Compound, Space group, Theory, Result, measured
CaNi2Al, "P63/mmc, #194", r²SCAN, density 4.25 g/cm³; energy above competing phases 41 meV/atom; cohesive energy 4.10 eV/atom; states at Fermi level 0.58 per eV per atom, -
CaGa4O7, "C2/c, #15", r²SCAN, density 4.41 g/cm³; energy above competing phases -2 meV/atom; cohesive energy 5.08 eV/atom, -
CaNb3O6, "Immm, #71", r2SCAN+rVV10, density 5.70 g/cm³; energy above competing phases 9 meV/atom; cohesive energy 6.87 eV/atom, -
HfGeTe4, "Cmc21, #36", vdW-DF3-opt2, density 7.24 g/cm³; energy above competing phases -3 meV/atom, "density = 7.35 g/cm³ (orthorhombic, 113 K, X-ray density)"
zirconium tungstate, "C2/c, #15", r²SCAN, density 6.84 g/cm³; energy above competing phases 30 meV/atom; cohesive energy 6.70 eV/atom, ZrW2O8 (P213): density = 5.072 g/cm³
LaMoO4, "C2/c, #15", r²SCAN, density 6.01 g/cm³; energy above competing phases 33 meV/atom; cohesive energy 6.37 eV/atom, -
Rb3DyV2O8, "P-3m1, #164", r²SCAN, density 4.41 g/cm³; energy above competing phases -29 meV/atom, -
In2Ga4O9, "C2/m, #12", r2SCAN+rVV10, density 6.23 g/cm³; energy above competing phases 15 meV/atom; cohesive energy 4.93 eV/atom, -